Task: estimate the DFT-PBE result for O8P2Zn3 (C2/c) (+1.2% uniaxial deformation along [001]).
Answer: average electron effective mass 0.44 m₀

Task: estimate the DFT-r2SCAN result for zincblende tin monocarbide.
Answer: average electron effective mass 0.09 m₀

Q: What does DFT (LDA) give for Mg3Cd2O5 (Immm) (+3% biaxial strain in the (001) plane)?
A: The average electron effective mass is 0.23 m₀.

Task: estimate the GFN1-xTB (tight binding) result for alpha-Si3N4 (P31c) (+2.4% biaxial strain in the (0001) plane).
Answer: average electron effective mass 0.84 m₀
Measurements on Si3N4 (amorphous) find an electron mass of 0.5 m_e (film, approximate value).